DFT results

DFT-HSE06 gives the (11-20) surface of Al2CTe [R3m] (5.4 Å film) (remark: doubtful: the step to a band edge, which was taken from another method's bands, may not hold here) an ionization potential (IP) of 4.79 eV. DFT-HSE06 gives CdO(110) [F-43m, cubic] (3.5 Å slab) an ionization potential (IP) of 6.52 eV. DFT-PBEsol predicts that LiGdSe2(11-20) [R-3m, rhombohedral] (8.1 Å slab) has an ionization potential (IP) of 4.77 eV. PBE+D3(BJ) predicts that a sheet of HfZr2SnS8 [Cm, monoclinic] (2-layer) has an ionization potential (IP) of 6.45 eV. DFT-HSE06 gives a sheet of ScSbSeTe2 an ionization potential (IP) of 5.43 eV. DFT (LDA) predicts that a sheet of ordered In0.5Ga0.5Se [R3m, rhombohedral] (2-layer) (remark: doubtful) has an ionization potential (IP) of 5.61 eV. PBE0@PBE predicts that K2PtH4(100) [I4/mmm, tetragonal] (14.2 Å slab) has an ionization potential (IP) of 6.35 eV. DFT-PBEsol gives the (11-20) surface of GaAl2P2As [P3m1] (5.9 Å film) an ionization potential (IP) of 5.49 eV. DFT (LDA) gives the (10-10) surface of 6H-ZnS [P63mc] (11.1 Å film) an ionization potential (IP) of 5.29 eV. As measured, ZnS (phase not stated) has an ionisation energy of 7.5 eV (photothreshold). DFT-PBE predicts that the (010) surface of Cu2GeSe3 [Cc] (17.9 Å film) has an ionization potential (IP) of 4.78 eV. rVV10 predicts that a sheet of SnO [Pmn2_1, orthorhombic] (2-layer) has an ionization potential (IP) of 5.31 eV. Experimentally, SnO (P4/nmm) has an ionisation energy of 4.65 eV (film, p-type, measured in air, photoelectron spectroscopy in air). RPBE gives pyrite-type SnO2(001) [Pa-3, cubic] (5.1 Å slab) an ionization potential (IP) of 7.15 eV. As measured, SnO2 (P42/mnm) has an ionisation energy of 8.6 eV. DFT (LDA) predicts that the (110) surface of SnS2 [I-42d] (7.6 Å film) has an ionization potential (IP) of 6.37 eV. In the lab, SnS2 (P-3m1) shows an ionisation energy of 6.44 eV (single crystal, 300 K, slight surface contamination, possible band bending, XPS). DFT-PBE predicts that the (10-10) surface of Ba3NBi [P63/mmc] (20.2 Å film) has an ionization potential (IP) of 3.04 eV. DFT-PBEsol gives ordered Cd0.5Hg0.5Te(11-20) [P3m1, trigonal] (4.6 Å slab) an ionization potential (IP) of 5.36 eV. DFT-PBEsol gives the (100) surface of Al4N3F3 [C2] (12.2 Å film) an ionization potential (IP) of 4.82 eV. HSE06@PBE gives CsCNO(100) [Pnma, orthorhombic] (11.7 Å slab) an ionization potential (IP) of 6.79 eV. DFT (LDA) predicts that LiBeAs(001) [P4/nmm, tetragonal] (6.1 Å slab) has an ionization potential (IP) of 3.49 eV. DFT-r2SCAN gives ordered Sc0.6In0.4N(010) [Immm, orthorhombic] (9.1 Å slab) an ionization potential (IP) of 4.08 eV. revPBE+D3(BJ) predicts that a sheet of InAlS3 [Cm, monoclinic] (3-layer) (remark: doubtful) has an ionization potential (IP) of 6.45 eV. vdW-DF predicts that ScInO3(11-20) [R3c, rhombohedral] (5.4 Å slab) has an ionization potential (IP) of 6.49 eV. DFT-PBEsol predicts that a sheet of ordered Hf0.5Zr0.25Ti0.25S2 has an ionization potential (IP) of 6.16 eV. r2SCAN+D3(BJ) predicts that the (11-20) surface of Zn5SeTe4 [R3m] (8.5 Å film) has an ionization potential (IP) of 5.54 eV. DFT-PBEsol gives clinopyroxene MgGeO3(001) [C2/c, monoclinic] (10.2 Å slab) an ionization potential (IP) of 6.35 eV.